a free-standing (-111) film of 6 cation layers cut from monoclinic (P21/c) ZrO2, bare, doped with 2 Nd for Zr and 1 O vacancy per 44 Å² cell, dopants in the second cation layer
functional: PBEsol on r2SCAN+rVV10 geometries
remark: the same calculation in r2SCAN+rVV10 missed its lab check; includes a move of the O vacancy to the surface
Nd dopant segregation energy from the center of the film (negative favors segregation): -0.445 eV per Nd